Simulation summary

With SOGGA, we obtain for Ba2Au (P-3m1) an average volume per atom of 46.4 Å3/atom. Calculations on SbPO5 (P4/nmm) with DD-r²SCANH yield a calculated band-gap energy of 5.23 eV. With HSE, we obtain for Au4Si (Im-3m) an E_form of 0.03 eV atom⁻¹. With optB88-vdW, we obtain for InGaAl2Sb4 (C2/m) an electronic density of states near the Fermi level (within about 0.4 eV) of 0.533 states/eV per atom. With HSE, we obtain for InBNP (P3m1) (at 7.5 GPa) a volumetric change of -4.669 %. With GGA-PBEsol, we obtain for LaTeF (P63/mmc) an average volume per atom of 23.3 Å3/atom. Calculations on stannite copper zinc silicon sulfide with GGA-PBEsol (remark: doubtful) yield a mean clamped-ion dielectric constant of 7.815 and a directionally averaged long-wavelength refractive index of 2.796. Calculations on Si5C3 (Amm2) (P = 16 GPa) with GGA-PBEsol yield a longest Si–neighbour distance in the first coordination sphere of 1.932 Å and a volumetric change of -9.165 %.